Calculated properties

The 197Au Mössbauer parameters of orthorhombic Tm2Au [Pnma] was studied in DFT (r2SCAN), where its ΔEQ(Au) equals 2.30 mm/s, its electric field gradient Vzz at Au equals 18.8 ×10²¹ V/m² and its gold electric field gradient (EFG) asymmetry parameter equals 0.99.
The 193Ir Mössbauer parameters of monoclinic Na2CrIr2S6 [C2/m] was studied in DFT (r2SCAN), where its ΔEQ(Ir) equals 1.49 mm/s, its electric field gradient Vzz at Ir equals 8.88 ×10²¹ V/m² and its iridium electric field gradient (EFG) asymmetry parameter equals 0.74.
Within DFT (r2SCAN), the 193Ir Mössbauer parameters of tetragonal Y2IrGa8 [P4/mmm] is found to have a ΔEQ(Ir) of 0.29 mm/s, an electric field gradient Vzz at Ir of 1.90 ×10²¹ V/m² and an iridium electric field gradient (EFG) asymmetry parameter of 0.00.
Within DFT (r2SCAN), the 193Ir Mössbauer parameters of tetragonal CrRu2Ir [P4/mmm] is found to have a ΔEQ(Ir) of -0.93 mm/s, an electric field gradient Vzz at Ir of -6.00 ×10²¹ V/m² and an iridium electric field gradient (EFG) asymmetry parameter of 0.00.
Within DFT (r2SCAN), the 193Ir Mössbauer spectrum of La2IrZn16 [R3m] is found to have a ΔEQ(Ir) of 0.19 mm/s.
Within DFT (r2SCAN), the 197Au Mössbauer parameters of orthorhombic SrAu2In5 [Immm] is found to have a ΔEQ(Au) of -0.90 mm/s, an electric field gradient Vzz at Au of -7.85 ×10²¹ V/m² and a gold electric field gradient (EFG) asymmetry parameter of 0.71.
Within DFT (r2SCAN), the 197Au Mössbauer parameters of L10 PdAu [P4/mmm] is found to have a ΔEQ(Au) of -0.10 mm/s, an electric field gradient Vzz at Au of -0.92 ×10²¹ V/m² and a gold electric field gradient (EFG) asymmetry parameter of 0.00.
Within DFT (r2SCAN), the 197Au Mössbauer spectrum of Zr4FeAu [P4/mcc] is found to have a ΔEQ(Au) of 0.27 mm/s, an electric field gradient Vzz at Au of 2.51 ×10²¹ V/m² and a gold electric field gradient (EFG) asymmetry parameter of 0.00.
The 193Ir Mössbauer parameters of tetragonal BaIrN [P42/mmc] was studied in DFT (r2SCAN), where its ΔEQ(Ir) equals -8.67 mm/s, its electric field gradient Vzz at Ir equals -56.1 ×10²¹ V/m² and its iridium electric field gradient (EFG) asymmetry parameter equals 0.13.
The 197Au Mössbauer spectrum of Na3Au(S2O3)2·2H2O [P21/c] was studied in DFT (r2SCAN), where its ΔEQ(Au) equals -5.92 mm/s, its electric field gradient Vzz at Au equals -55.5 ×10²¹ V/m² and its gold electric field gradient (EFG) asymmetry parameter equals 0.18.
Within DFT (r2SCAN), the 197Au Mössbauer parameters of hexagonal Pd5AuAl3 [P63/mcm] is found to have a ΔEQ(Au) of -1.57 mm/s, an electric field gradient Vzz at Au of -14.8 ×10²¹ V/m² and a gold electric field gradient (EFG) asymmetry parameter of 0.00.
Within DFT (r2SCAN), the 197Au Mössbauer spectrum of Hf3Co2Au [P4/mmm] is found to have a ΔEQ(Au) of -0.99 mm/s, an electric field gradient Vzz at Au of -9.33 ×10²¹ V/m² and a gold electric field gradient (EFG) asymmetry parameter of 0.00.